Formula  System  Theory  Remark  Result
short-circuited Ru(0001)/wurtzite Al₀.₆₇Sc₀.₃₃N(0001)/Ru(0001) capacitor  8 cation planes thick, ordered alloy with zigzag chains of the rarer cation, hcp Ru strained to fit the film, abrupt single-domain model, with 1 N added for each outermost cation at its top interface, polarized away from the top interface, at the interface that the polarization points away from  r2SCAN+rVV10  not checked against measurements  areal density of N-N bonds 4.8 per nm²; shortest length of N-N bonds 1.24 Å; mean length of N-N bonds 1.34 Å
F on N's site with added H near the interface of Si3N4 on the polar faces of GaN  distance from interface 1 6.1 Å, within GaN, (0001) Ga-face in contact with Si₃N₄  TASK  one site in one model; the same calculation in HSE06 missed its lab check  +3/+1 CTL relative to the GaN VBM 1.19 eV